Calculated properties

Q: What does r²SCAN with half a core hole give for the O atom (of those within 4 Å) whose 1s level changes most at an O vacancy (charge +2) in amorphous In-Ga-Zn oxide (In:Ga:Zn = 1:4:1) (remark: such values missed their lab check; a learned potential made the glass; most sites include a lasting rearrangement of the glass)?
A: The normalized first moment of the O K-edge XAS over 528–548 eV (1 eV broadening, energy axis aligned to the experimental ZnO peak, highest of 34 sites) is 539.62 eV, the O K-edge centroid scatter (1σ, 34 sites) is 0.35 eV, the E_centroid (O K-edge XAS, 528–548 eV, 1 eV broadening, calibrated to expt. ZnO peak, avg. of the 4 sites bonded to 2 Ga + 1 Zn) is 539.10 eV, the 11-site mean of the normalised first moment M1/M0 of the O K-edge XAS for absorbers bonded to 3 Ga (528–548 eV integration window, 1 eV broadening, calibrated against the measured ZnO peak) is 539.20 eV, the E_centroid (O K-edge XAS, 528–548 eV, 1 eV broadening, calibrated to expt. ZnO peak, avg. of the 3 sites bonded to 1 Ga + 2 Zn) is 539.01 eV and the E_centroid (O K-edge XAS, 528–548 eV, 1 eV broadening, calibrated to expt. ZnO peak, avg. of the 3 sites bonded to 2 In + 2 Ga) is 538.74 eV.

Task: estimate the r²SCAN with a full core hole result for the O atom (of those within 4 Å) whose 1s level changes most at an O vacancy (charge 0) in a-InGaZnO (In:Ga:Zn = 4:2:3) (remark: such values missed their lab check; a learned potential made the glass; some sites may ionize in a larger cell; some sites include a lasting rearrangement of the glass).
Answer: E_centroid (O K-edge XAS, 528–548 eV, 1 eV broadening, calibrated to expt. ZnO peak, avg. of the 4 sites bonded to 3 In + 1 Zn) 538.21 eV, O K-edge XAS centroid (528–548 eV, 1 eV broadening, calibrated to the measured ZnO peak, averaged over the 4 O sites bonded to 1 In, 1 Ga and 1 Zn) 538.78 eV, O K-edge XAS onset shift vs. the same atom without the defect (mean of 23 sites) -0.27 eV, defect-induced shift of the O K-edge XAS onset for the same atom (lowest of 23 sites) -0.93 eV, displacement of the oxygen K-edge absorption threshold energy from the same atom's defect-free value, maximum over 23 sites 0.20 eV and variability (1 SD) of the O K-edge absorption threshold shift across 23 sites 0.25 eV